Calculated properties

InGaZnO4 (amorphous, low density, 5.24 g/cm³), In atom (bonded to 5 O at 2.04 to 2.34 Å), melt-quench model no. 8, without defects by HSE06 on r²SCAN geometries (remark: such values missed their lab check, which had only other elements; a learned potential made the glass) -> ¹¹⁵In nuclear quadrupole coupling constant (C_Q) -346 MHz
low-cristobalite SiO2(101) carrying 4.9 single silanol (≡Si–OH) sites per nm², etch step (*O)3Ti(OH) + HF(g) + H2O(g) → (*O)3TiF + H2O(g) + H2O(g) (HF replacing OH, with H2O as the proton's relay; Ti in place of the reacting Si atom), 1.63 nm² supercell by r²SCAN+rVV10 -> ΔZPE of reaction (isolated reactants to isolated products) 0.02 eV